Formula & Space group & Case & Method & Remark & Result \\
\hline
Co3Cu3Te8 & R-3m & - & LDA & - & density of electronic states g(E) within roughly 0.4 eV on either side of the Fermi level 0.598 states/eV per atom \\
trigonal Y3Pd2In3 & P31m, trigonal & - & OFR2 & - & density of electronic states g(E) within roughly 0.4 eV on either side of the Fermi level 0.584 states/eV per atom \\
monoclinic neptunium disilicide (NpSi2) & C2/c, monoclinic & neutral Si vacancy, calculated in a cell of 24 atoms & optPBE-vdW & - & density of electronic states g(E) within roughly 0.4 eV on either side of the Fermi level 1.871 states/eV per atom; total magnetization of the cell 0.075 μB; highest spin magnetic moment among all atomic sites 3.526 μB \\
tetragonal Hf5Si4 & P41212, tetragonal & Ta dopant on a Hf site (6-fold site), 1-in-20 replacement & HSE06 & - & density of electronic states g(E) within roughly 0.4 eV on either side of the Fermi level 0.381 states/eV per atom \\
tetragonal La2Ni4GaSi3 & P-4m2, tetragonal & - & OFR2 & - & density of electronic states g(E) within roughly 0.4 eV on either side of the Fermi level 0.695 states/eV per atom \\
monoclinic Ge3Bi2Te6 & Cm, monoclinic & Se dopant on a Te site (site 4 of 6), 1-in-18 replacement & HSE06 & - & density of electronic states g(E) within roughly 0.4 eV on either side of the Fermi level 0.147 states/eV per atom \\
SnGe & P-4m2 & Si substituting for Sn (site 1 of 2), 1 in 16 & PBEsol & - & density of electronic states g(E) within roughly 0.4 eV on either side of the Fermi level 0.132 states/eV per atom \\
rhombohedral Ca3La5Se8 & R-3m, rhombohedral & neutral Ca antisite on the Se site (next to 3 Ca and 3 La), calculated in a cell of 32 atoms & PBEsol & - & density of electronic states g(E) within roughly 0.4 eV on either side of the Fermi level 0.492 states/eV per atom \\
cubic AuInSn & F-43m, cubic & Hg dopant on an In site, 1-in-8 replacement & PBEsol & doubtful & density of electronic states g(E) within roughly 0.4 eV on either side of the Fermi level 0.334 states/eV per atom \\
tetragonal NbPd2Al & P4/mmm, tetragonal & neutral Nb antisite on the Pd site, calculated in a cell of 32 atoms & PBEsol & - & density of electronic states g(E) within roughly 0.4 eV on either side of the Fermi level 0.612 states/eV per atom \\
1T-hafnium ditelluride & - & Sn dopant on a Hf site, 1-in-9 replacement & TM & - & density of electronic states g(E) within roughly 0.4 eV on either side of the Fermi level 0.280 states/eV per atom \\
orthorhombic Ba5GaSi2 & Fmmm, orthorhombic & K dopant on a Ba site (13-fold site), 1-in-20 replacement & r²SCAN & - & density of electronic states g(E) within roughly 0.4 eV on either side of the Fermi level 0.849 states/eV per atom \\
Nb3MoS7Se & R3m & neutral S vacancy (site 1 of 7), 36-atom cell & r²SCAN+rVV10 & - & density of electronic states g(E) within roughly 0.4 eV on either side of the Fermi level 0.609 states/eV per atom \\
hexagonal La3TiAlS7 & P63, hexagonal & - & WC & - & density of electronic states g(E) within roughly 0.4 eV on either side of the Fermi level 0.289 states/eV per atom; spin polarization near the Fermi level 60.02 %; highest spin magnetic moment among all atomic sites 1.201 μB \\
Li8Rh4AlGa3 & P-43m & - & PBEsol & - & density of electronic states g(E) within roughly 0.4 eV on either side of the Fermi level 0.320 states/eV per atom \\
cubic La4Sn3 & I-43d, cubic & - & r²SCAN & - & density of electronic states g(E) within roughly 0.4 eV on either side of the Fermi level 0.498 states/eV per atom \\